DFT results

Q: What does RPBE on rescaled r2SCAN geometries give for a self-supporting film (orientation (110), thickness 3.01 nm) of cubic CoSi2 [Fm-3m, No. 225] (16 atomic layers, 300 K, current along [001]) (remark: not checked against measurements)?
A: The conductance per unit width in the ballistic limit is 21.7 G₀/nm, the Sharvin conductance per unit cross section G_Sh/A is 0.553 ×10¹⁵ S/m², the specific ballistic conductance (G/A) divided by its bulk value is 0.703 and the σ/σ_bulk in the constant relaxation time approximation with τ = τ_bulk is 0.477.

Q: What does HSE06 give for P on S's site in free-standing monolayer 2H-MoS2 (remark: not checked against measurements)?
A: The formation energy when neutral (from black P and α-S) is 2.08 eV.

Task: estimate the RPBE result for diffusion of the Al self-interstitial along the Σ3 (112)[1-10] symmetric tilt grain boundary in CsCl-type IrAl (remark: not checked against measurements).
Answer: barrier height for diffusive migration along [1-10] 0.91 eV

Task: estimate the r2SCAN+rVV10 result for beryllium- and silicon-codoped wurtzite AlN, with 4.17% and 4.17% of cation sites occupied, respectively (stress-free, one quasi-random Al44Be2Si2N48 cell).
Answer: stiffened longitudinal acoustic velocity along c 11.22 km/s